Q: What does DFT (r2SCAN) give for K6Na3Al3H4F14 (Immm)?
A: The shear modulus μ is 31 GPa and the Young's modulus is 76 GPa.

Q: What does DFT (r2SCAN) give for SnSiO3 (P2/c)?
A: The shear modulus μ is 34 GPa and the Young's modulus is 81 GPa.

Task: estimate the DFT (r2SCAN) result for hexagonal Laves phase MgIr2.
Answer: shear modulus μ 63 GPa and Young's modulus 173 GPa

Q: What does DFT (r2SCAN) give for Ta5Zn intermetallic (P4/mmm)?
A: The shear modulus μ is 55 GPa and the Young's modulus is 151 GPa.

Task: estimate the DFT (r2SCAN) result for Ti2W2N3 (I4/mmm).
Answer: shear modulus μ 193 GPa and Young's modulus 484 GPa

Q: What does r²SCAN+rVV10 give for the lithium indium selenide LiIn5Se8 (F-43m)?
A: The shear modulus μ is 17 GPa and the Young's modulus is 47 GPa.

Q: What does DFT (r2SCAN) give for Mn4VN5 (P4/nmm)?
A: The shear modulus μ is 133 GPa and the Young's modulus is 330 GPa.

Task: estimate the r²SCAN+rVV10 result for BaHgTe2 (P21/c).
Answer: shear modulus μ 11 GPa and Young's modulus 27 GPa

Task: estimate the r²SCAN+rVV10 result for Zr2Te3 (R-3).
Answer: shear modulus μ 38 GPa and Young's modulus 93 GPa

Q: What does r²SCAN+rVV10 give for the ytterbium aluminum selenide YbAl2Se4 (Cccm)?
A: The shear modulus μ is 25 GPa and the Young's modulus is 62 GPa.

Task: estimate the DFT (r2SCAN) result for the hafnium zirconium tin nitride Hf4Zr2Sn3N4 (P3m1).
Answer: shear modulus μ 92 GPa and Young's modulus 231 GPa

Q: What does DFT (r2SCAN) give for thorium(IV) nitride (R-3m)?
A: The shear modulus μ is 52 GPa and the Young's modulus is 140 GPa.